DFT results

rev-vdW-DF2 predicts that the band of the bend of OH bonded to Hf and Si (mixed with the bend of OH bonded to Si; motion of the slab's own bonds; the higher in wavenumber of 2 such; 2 modes per cell) at the reacting site before the step Hf-O-H* + HfCl4 → Hf-O-HfCl3* + HCl (earlier: HfCl4 binds at O-H and loses Cl as HCl, then H2O replaces the grafted group's Cl with OH, releasing HCl (three times)) on α-cristobalite SiO2(101) with a single-silanol density of 4.9 nm⁻² (slab model with a cell area of 1.6 nm²) (remark: such values missed their lab check in r2SCAN+rVV10) has an intensity-weighted mean harmonic frequency of 981 cm-1.

r²SCAN+rVV10 predicts that the band of the antisymmetric Ge-Si stretch of Si bonded to two Cl and two Ge (one mode per cell) at the reacting site after the step SiCl2(g) → SiCl2* (at the two atoms of one dimer (bare Ge and bare Ge)) on Si(001)-(2×1) surface terminated with hydrogen except at the reaction site (slab model with a cell area of 2.4 nm²) (remark: the product may have lower forms) has a harm. freq. of 351 cm-1.